Computed values

crystal & symmetry & system & functional & remark & result \\
\hline
(111) surface of iridium with 25% of its fcc hollows occupied by oxygen in a 2×2 superstructure & - & surface O atom (bonded to S of the adsorbate; 1.5 Å above the adsorbate-free surface's top heavy atom) beside reacted SF4 (split into F2OS (with O from the slab, on Ir) and 2 × F (on Ir)), coverage 0.98 per nm² & r2SCAN ΔSCF on r2SCAN+rVV10 geometries & its lab check passed, but had no case like this; other products may be lower & O 1s core-level binding energy relative to E_F (calibrated against one experimental peak) 531.17 eV \\
α-quartz SiO2 & P3221 & Be on Si's site, charge -1, spin 1/2, about C1 symmetry, nucleus: O with 1 Si at 1.61 Å and 1 Be at 1.65 Å, with the most spin & hybrid DFT (HSE06) & - & ¹⁷O isotropic hyperfine coupling constant -43.2 MHz; anisotropic ¹⁷O hyperfine coupling constant b (A∥ = a + 2b) -79.3 MHz; ∫(ρ↑ − ρ↓) dV over the atom's Voronoi cell 0.496 electrons; spin-up minus spin-down s occupation in the atom's PAW sphere 0.009 electrons; p-projected spin magnetization within the atom's PAW sphere 0.414 electrons \\
strontium–lanthanum neutral-atom pair in isolation & - & lowest electronic state found, spin-unrestricted & scalar-relativistic Hartree-Fock & unlike r2SCAN's & difference between the numbers of majority- and minority-spin electrons at 0.5 Å 3; difference between the numbers of majority- and minority-spin electrons at 0.6 Å 1; difference between the numbers of majority- and minority-spin electrons at 1.2 Å 3; difference between the numbers of majority- and minority-spin electrons at 1.6 Å 5 \\
W adatom on Ru(0001) & - & unreacted with the surface & r2SCAN+rVV10 & this method missed its lab check & energy required to remove the adatom from the surface to vacuum as a free atom 6.83 eV \\